Ru(dmbd)(CO)3 adsorbed on Ru(0001) precovered with 7.5 O per nm², 1.59 nm² cell, dmbd: 2,3-dimethylbutadiene; rev-vdW-DF2 (remark: an adsorbed state may be short-lived); r$_{max}$(C–O), adsorbate-internal bonds 1.24 angstrom